Ga<sub>2</sub>SiO<sub>5</sub> in Pnma, orthorhombic
functional: r2SCAN
formation enthalpy: -2.42 eV/atom

HfWC<sub>2</sub> (hafnium tungsten carbide) in P6<sub>3</sub>/mmc, hexagonal
functional: PBEsol
formation enthalpy: -0.61 eV/atom

Au<sub>2</sub>BrCl in Cmm2, orthorhombic
functional: r2SCAN+rVV10
formation enthalpy: -0.20 eV/atom

DyMg5CuAg3 in P4mm
functional: r2SCAN
formation enthalpy: -0.16 eV/atom

PtCuSb (platinum copper antimonide) in F-43m, cubic
functional: r2SCAN
formation enthalpy: -0.25 eV/atom

CoCuBe2 in I4/mmm
functional: PBEsol
formation enthalpy: -0.23 eV/atom

IrPtB in P-3m1
functional: r2SCAN
formation enthalpy: -0.17 eV/atom

ScSbO<sub>3</sub> in Pnma, orthorhombic
functional: r2SCAN
formation enthalpy: -2.48 eV/atom

cesium dimolybdate in Cmce, orthorhombic
functional: r2SCAN
formation enthalpy: -2.22 eV/atom
measured: Cs2Mo2O7 (phase not stated): formation enthalpy -550.3 kcal/mol (298.15 K, solution calorimetry)

La<sub>3</sub>PH<sub>4</sub>S in I4mm, tetragonal
functional: r2SCAN
formation enthalpy: -1.24 eV/atom

RbKPtP2 in Cmcm
functional: r2SCAN+rVV10
formation enthalpy: -0.65 eV/atom

GeNb<sub>3</sub>Te<sub>3</sub> in P6<sub>3</sub>/m, hexagonal
functional: r2SCAN+rVV10
formation enthalpy: -0.51 eV/atom

SrPd<sub>2</sub>H<sub>2</sub> (strontium palladium hydride) in P6/mmm, hexagonal
functional: r2SCAN
formation enthalpy: -0.45 eV/atom

TiGe<sub>2</sub>O<sub>6</sub> in C2, monoclinic
functional: r2SCAN
formation enthalpy: -2.24 eV/atom

NiRu2Be2Ge in P-3m1
functional: r2SCAN
formation enthalpy: -0.32 eV/atom

Li<sub>2</sub>AgSn<sub>2</sub> intermetallic in I4<sub>1</sub>/amd, tetragonal
functional: PBEsol
formation enthalpy: -0.34 eV/atom